Computed values

At the ωB97M-V//r²SCAN+rVV10 level, the reaction Al* + 3 F* + Hacac(g) → Al vacancy + AlF2(acac)(g) + HF(g) at a top Al atom (originally bonded to 5 F) on α-AlF3(11-20) surface (cell area 1.39 nm²) (remark: r2SCAN+rVV10 missed its lab check on which materials etch) shows a ΔE_rxn per atom removed (overall reaction) of 2.84 eV. At the rev-vdW-DF2 level, NH3 on clean Co(0001) (coverage 1.19 × 10¹⁴ cm⁻², molecular state) (remark: the same calculation in r2SCAN+rVV10 missed its lab check) shows a binding energy to the surface (negative if bound) of -0.90 eV. At the r²SCAN+rVV10 level, boron-doped HfO2 in the polar Pca2_1 phase, B on 6.25% of cation sites with compensating V_O on 1.56% of O sites (σ = 0, Hf30B2O63 SQS (one configuration), homogeneous P reversal through Pbcm, O anions traversing the metal planes) (remark: this method missed its lab check; real films switch at far lower fields) shows an E_c,int from the path's maximum slope, forward direction of 37.8 MV/cm and an intrinsic coercive field from the maximum slope of the switching path, backward of 24.5 MV/cm. At the r²SCAN-D4/SMD//B3LYP-D4 with no outer waters level, the aqueous conversion of [In(OH)(H2O)5]²⁺ (octahedral, singlet) to [In(OH)(H2O)4]²⁺ (trigonal bipyramidal, singlet) (equation balanced using liquid H2O) (remark: not checked against measurements) shows a standard Gibbs energy change at 25 °C of 30.9 kJ mol⁻¹.